Calculated properties

According to RPBE//r2SCAN+rVV10, a neutral N atom on Si's site in chlorine-covered silicon (001) 2×1 surface (2.36 nm² supercell) (remark: r2SCAN+rVV10 missed its lab check) has a segregation energy from the ninth atomic layer to the top atomic layer, with that site's Cl gone to the gas as ½ Cl2 (negative if favourable) of -0.28 eV.